Compound  Symmetry  Case  Method  Remark  Result
Sn3P2Se6  P-3  -  HSE  -  theoretical direct gap Eg,dir 1.095 eV
W6NbTa  Cmmm, orthorhombic  -  GGA-PBEsol  -  softest optical mode frequency at q = 0 (negative if unstable) 145.2 cm-1
AlAu2Pd2  I4/mmm, tetragonal  -  r²SCAN  -  E_f -0.52 eV atom⁻¹
CuPt4Ba2Ge3  P-4m2, tetragonal  -  WC  -  density of electronic states g(E) within roughly 0.2 eV on either side of the Fermi level 0.570 states/eV per atom
HBr phase III  -  (001)-plane biaxial strain: -1.2%  r2SCAN+D3(BJ)  -  conduction-band effective mass 0.39 m_e
Ag7Ni  C2/m  -  SevenNet-0 (machine-learned potential)  -  average volume per atom 17.1 Å^3/atom
Si3GeC4  Cm, monoclinic  Cm ordering, 33% unlike pairs  WC  doubtful: it includes the strain energy of another functional's geometry  total energy with respect to the Cm configuration with 42% unlike-atom pairs -0.673 meV/atom
RhZr  Cmmm, orthorhombic  -  LAK  -  density of electronic states g(E) within roughly 0.2 eV on either side of the Fermi level 0.816 states/eV per atom; mean Fermi speed 4.641 10⁵ m/s